Computed values

Q: What does PBEsol on HSE06 geometries give for the Y(Ge)-Si(Ge) complex in alpha-quartz GeO2 (charge 0, spin 1/2, about C1 symmetry, nucleus: Ge with 4 O at 1.73 to 1.80 Å, 1.8 Å from the atom with the most spin) (remark: a lower, rearranged state exists; the isotropic part lacks core polarization)?
A: The ⁷³Ge Fermi contact hyperfine interaction is 18.4 MHz and the ⁷³Ge dipolar hyperfine constant T (A∥ = a_iso + 2T) is 0.30 MHz.

Q: What does HSE06 give for the N(Ge)-Ga(Ge) complex in diamond-cubic Ge [Fd-3m] (at the measured lattice, charge -1, spin 1/2, about C3v symmetry, nucleus: Ge with 4 Ge at 2.44 to 2.50 Å, 2.5 Å from the atom with the most spin, mean of 6 alike) (remark: the cell is far too small for this state; sensitive to the k-mesh; rough, as it's sensitive to the k-mesh; the isotropic part lacks core polarization)?
A: The ⁷³Ge Fermi contact hyperfine interaction is -13.6 MHz and the ⁷³Ge dipolar hyperfine constant T (A∥ = a_iso + 2T) is -0.70 MHz.

Q: What does r2SCAN on HSE06 geometries give for the Ge(Si)-B(Si) complex in 4H-SiC (4H polytype, charge 0, spin 1/2, on the hexagonal site of Si and the hexagonal site of Si, about C1 symmetry, nucleus: Ge with 4 C at 1.96 to 1.98 Å, part of the defect, 3.66 Å from the atom with the most spin) (remark: the isotropic part lacks core polarization)?
A: The ⁷³Ge Fermi contact hyperfine interaction is 1.09 MHz and the ⁷³Ge dipolar hyperfine constant T (A∥ = a_iso + 2T) is -0.05 MHz.

Q: What does DD-PBE0 on HSE06 geometries give for the N(O)-Ge(La) complex in hexagonal La2O3 [P-3m1] (charge +3, spin 1/2, on the O site with 4 La at a mean 2.39 Å, about C1 symmetry, nucleus: Ge with 3 O at 1.75 to 1.77 Å and 1 N at 1.91 Å, part of the defect, 1.91 Å from the atom with the most spin) (remark: the isotropic part lacks core polarization)?
A: The ⁷³Ge Fermi contact hyperfine interaction is 16.8 MHz and the ⁷³Ge dipolar hyperfine constant T (A∥ = a_iso + 2T) is 0.60 MHz.